Calculated properties

At the B3LYP-D4/C-PCM with 12 explicit outer waters level, aqueous [Al(C6H5O2)(H2O)4]²⁺ (octahedral, singlet, ligand bound by 1 phenolic O and 1 phenolic OH, protonated at coordinated phenolic O; ligand, in any protonation state: catecholate) shows a mean bond length from Al to the ligand's phenolic O of 1.866 Å, a mean bond length from Al to the ligand's phenolic OH of 1.987 Å, a mean Al–O(aqua) distance of 1.894 angstrom, a number of H-bonds donated to outer-shell waters of 9 and a no. of H-bonds accepted from outer H₂O of 2.